Computed values

Compound & Symmetry & Functional & Resistivity times mean free path, ρλ (in the basal plane) [10⁻¹⁶ Ω m²] & Resistivity times mean free path, ρλ (along c) [10⁻¹⁶ Ω m²] \\
\hline
intermetallic PtRh3 & P4/mmm & DFT-PBEsol & 3.795 & 5.087 \\